First-principles data

1. hydroxylated α-cristobalite SiO₂(101) (single silanols, 4.9 OH/nm²), reaction O-B(OEt)2* + H2O → O-B(OH)(OEt)* + EtOH (co-reactant's ligand exchange; following O-H* + B(OEt)3 → O-B(OEt)2* + EtOH; the grafted B is bonded to one O of the surface), simulation box cross-sectional area: 1.63 nm2: r2SCAN+rVV10 length of the new B-O bond in the product 1.38 Å, length of the new H-O bond in the product 0.98 Å